compound  case  method  remark  shortest bond length Hf-O [Å]  longest bond length Hf-O [Å]  bond length Hf-S (to the adsorbate) [Å]
hydroxyl-covered monoclinic HfO2(-111) with OH densities of 2.3 nm⁻² (terminal) and 2.3 nm⁻² (bridging)  surface Hf atom (bonded to 6 O, and to S of the adsorbate; 1.6 Å below the adsorbate-free surface's top heavy atom) beside intact adsorbed COS, adsorbed at a surface density of 0.76 × 10¹⁴ per cm²  r²SCAN+rVV10  at best metastable, as a reacted form is lower  2.02  2.35  2.78